HfO2 (P21/c), baddeleyite structure, axes a < b < c, β = 100°, in compression along [001], other stresses relaxed / r2SCAN (remark: past the first instability in r2SCAN) / effective elastic modulus of the slowest sound wave at a compressive strain of 20%: 77.0 GPa / effective elastic modulus of the slowest sound wave at a compressive strain of 22%: -7.4 GPa
S substituting for Al at the coincidence interface of Al-terminated θ-CuAl2(001) with TiN(001), 1 solute per 0.72 nm², 1:4 surface unit cell match, twist angle 0°, TiN strain 0.3% and 0.3% / r2SCAN (remark: this method missed its lab check; an idealized interface, with no sites tried inside the TiN) / Rice-Wang ΔW_sep per solute, solute retained on the cleaved CuAl₂ surface (< 0 embrittling): -1.65 eV / change in ideal work of separation per unit area on solute segregation, solute remaining on the CuAl₂ surface: -0.37 J m-2
amorphous In-Ga-Zn-O (In:Ga:Zn = 1:2:1), Ga atom (neighbours O at 1.78, 1.79 and 1.89 Å; nearest metal Zn at 2.73 Å; 1.83 Å from the defect) at an O vacancy holding one H (charge 0; as H on metal; the missing O was bonded to 1 In and 2 Ga; nearest metals In at 1.5 Å, Ga at 1.8 Å, Zn at 2.3 Å, Ga at 2.8 Å and Zn at 3.7 Å) / r2SCAN (remark: not checked against measurements; a learned potential made the glass; this method's Ga and In couplings were 30 to 70% too small in two measured radicals; the isotropic part lacks core polarization; this form is never the stable one in HSE06) / ⁶⁹Ga Fermi-contact hyperfine constant: 442 MHz / smallest-magnitude principal value of the ⁶⁹Ga hyperfine tensor: 392 MHz / intermediate-magnitude principal value of the ⁶⁹Ga hyperfine tensor: 398 MHz / principal value of A(⁶⁹Ga) with the largest magnitude: 535 MHz
near-interface V_O at the 4H-SiC(0001)/Al₂O₃ interface, Al₂O₃/4H-SiC interface #1 (Si-face, (0001)), 2.9 Å on the amorphous Al₂O₃ side, bonded to 3 Al / HSE06 (remark: one site in one model; includes a wider rearrangement of the stack; not converged with the cell's size; a lower structure may be missing; this method missed its lab check) / effective correlation energy U for defect charge q = +1: -1.77 eV
the gas-phase reaction ZnHPh → Zn + C6H6 / CCSD(T)//PBE0-D3(BJ) (remark: not checked against measurements; a large T1 diagnostic) / enthalpy of activation, ΔH‡, at T = 298 K for one step: 333.4 kJ mol⁻¹
vacuum-separated ZrO₂ (100) slab containing 6 cation layers and constructed from the monoclinic structure (space group P21/c), HF coverage of 1 per 28 Å² on each side / r2SCAN+rVV10 (remark: not checked against measurements) / layer-averaged cation Bader charge (cation layer 1 from the surface, mean of top and bottom): 2.66 e / layer-averaged cation Bader charge (cation layer 2 from the surface, mean of top and bottom): 2.67 e / layer-averaged cation Bader charge (cation layer 3 from the surface, mean of top and bottom): 2.67 e
Si(111), with one Cl on each top Si atom, recoil ejection of SiCl from the surface, kick 25° from the outward normal at a random open azimuth to the group SiCl as a whole, which has 3 Si-Si bonds to the surface and whose Si lies 2.06 Å below the highest atom, 1.15 nm² cell at 0 K, one trajectory after a recoil of 9.819 eV / r2SCAN molecular dynamics / potential energy gain after 115.02 fs: 6.48 eV / potential energy gain after 142.56 fs: 6.88 eV / potential energy gain after 176.41 fs: 6.98 eV / potential energy gain after 214.72 fs: 6.92 eV
bare a-InGaZnO₄, C atom (in C2H5S; bonded to 2 H, C and S) of reacted EtSH (split into C2H5S (on Zn) and H (on O)), surface coverage 0.86 nm⁻² / r2SCAN+rVV10 (remark: one small patch, and a learned potential made the glass; other products may be lower) / d_C-H: 1.09 angstrom / bond length d(C-C): 1.51 angstrom / d_C-S: 1.85 angstrom / z − z(top heavy atom of the adsorbate-free surface): 1.1 angstrom
amorphous In-Ga-Zn oxide (In:Ga:Zn = 1:1:4), O atom (neighbours Zn at 1.93 Å (which has 2 O), Zn at 2.05 Å (4 O), In at 2.14 Å (5 O), In at 2.15 Å (5 O); 3.14 Å from the defect) at an O vacancy (charge 0; the missing O was bonded to 1 In and 3 Zn; nearest metals Zn at 1.5 Å, Zn at 1.7 Å, Zn at 1.8 Å, In at 2.3 Å and Zn at 3.3 Å) / r2SCAN with half a core hole (remark: such values missed their lab check; a learned potential made the glass) / E_onset(with defect) − E_onset(without defect) for the same atom's O K-edge absorption: 0.22 eV / E_centroid(with defect) − E_centroid(without defect) for the same atom's O K-edge absorption: 0.06 eV
polar orthorhombic Hf₀.₅Zr₀.₅O₂ (space group 29) with cation-site Sc at 6.25% and compensating O vacancies on 1.56% of the O sublattice, (001) layer biaxially strained by +1%, one Hf₁₅Zr₁₅Sc₂O₆₃ quasirandom cell, no configurational averaging / r2SCAN+rVV10 / average Z*_Born(Sc): 3.92 e / average Z*_Born(Hf): 5.21 e / average Z*_Born(Zr): 5.30 e / average Z*_Born(O): -2.63 e
Ru2Si (Pnma), interstitial C / r2SCAN / relaxation volume V_rel calculated with a supercell of 192 lattice sites: 8.3 Å^3 / distance from the point-defect atom to the closest silicon atom: 1.87 angstrom / Bader charge of the C defect atom: -1.35 e
a-Al₂O₃ (7.2 OH/nm²), reaction O-H* + SiMe2Cl2 → O-SiMe2Cl* + HCl (SiMe2Cl2 = dichlorodimethylsilane), simulation cell cross-section 1.11 nm² / r2SCAN+rVV10 (remark: one patch of a glass that a learned potential made; the slab has a lower form) / dTS(H–Cl) of the bond formed in the reaction: 3.69 angstrom / dTS(Si–O) of the bond formed in the reaction: 1.73 angstrom / dTS(O–H) of the bond cleaved in the reaction: 0.96 angstrom / dTS(Si–Cl) of the bond cleaved in the reaction: 2.69 angstrom / minimum possible magnitude of the transition state's imaginary frequency: 82 1/cm / ZPE contribution to the energy of the transition state measured from the separated reactants: 0.03 eV